compound & space group & case & method & remark & formation energy ΔEf with the Fermi level at the center of the bandgap [eV] \\
\hline
orthorhombic zinc selenite (ZnSeO3) & Pnma, #62 & Co on the Zn site, in the growth that favours it most & r2SCAN with HSE06 band edges & - & 0.53 \\
Ba4AgAuO6 & Cmcm & K on Ba's site, site 8e at 0.35 0 0, in the growth that favours it most & r2SCAN with HSE06 band edges & further charges may be stable & -0.36 \\
cubic barium indium tantalate (Ba2InTaO6) & Fm-3m, #225 & W on the Ta site, in the growth that favours it most & r2SCAN with HSE06 band edges & further charges may be stable & -0.42 \\
cubic Sn4Zn3BaO12 & Im-3, #204 & Al on the Zn site, in the growth that favours it most & r2SCAN with HSE06 band edges & further charges may be stable & -0.13 \\
tetragonal strontium hafnium oxide & - & Nb on the Hf site, in the growth that favours it most & r2SCAN with HSE06 band edges & further charges may be stable; The perfect crystal gains by a distortion that a defect or a carrier set off in another calculation, so it is probably unstable at 0 K, and these numbers are for the undistorted form & -1.10 \\